Computed values

r2SCAN predicts that intermetallic Fe6Co5Ni [Cmmm] (+1% biaxial strain in (001), no Poisson relaxation) has a magnetic moment of 2.4 μB per atom.
PBEsol gives intermetallic MnFePd2 [I-4m2] (in the MnFeNi2 lattice) a magnetic moment of 1.7 μB per atom.
r2SCAN predicts that Co11CuO16 (cobalt copper oxide) [P2/m] has a magnetic moment of 0.1 μB per atom.
PBE+D3(BJ) gives Nb2WReS8 (niobium tungsten rhenium sulfide) [P3m1] a magnetic moment of 0.0 μB per atom.